Calculated properties

| Crystal | Symmetry | experiment | Method | Remark | Result |
|---|---|---|---|---|---|
| tetragonal lithium tetrafluoroborate | No. 88 | LiBF4 (orthorhombic): density = 1.967 g/cm³ | DFT-r2SCAN | - | calculated density 2.42 g cm⁻³; formation energy with respect to competing phases 39 meV per atom; cohesive energy 5.02 eV atom⁻¹ |
| trigonal Lu4Ir2Sb3 | No. 164 | - | DFT-r2SCAN | the magnetic order is undecided | net magnetization 0.1 μ_B/atom |
| anti-Ruddlesden-Popper Ba4Bi2O | - | - | DFT-HSE06 | - | computed Eg 1.1 eV |
| rhombohedral Li3CdO | No. 160 | - | DFT-r2SCAN | - | average volume per atom 14 A^3/atom |
| double perovskite Ba2LuSbO6 | - | - | G0W0@r2SCAN (with r2SCAN's spin-orbit coupling added) | - | computed lowest direct G₀W₀ quasiparticle gap including SOC 6.01 eV; computed offset of the smallest direct gap above the band gap in G0W0 with SOC 0.00 eV |
| hexagonal dicalcium stannide | No. 194 | - | r2SCAN+rVV10 | - | average volume per atom 30 A^3/atom |
| h-zirconium ruthenium phosphide | - | - | DFT-r2SCAN | - | calculated density 8.12 g cm⁻³; cohesive energy 6.32 eV atom⁻¹; electronic DOS g(EF) 0.751 per eV per atom |
| trigonal SrCdAsH | No. 156 | - | r2SCAN, of the electrons alone, at long wavelengths | - | n 2.959; Δn 0.338 |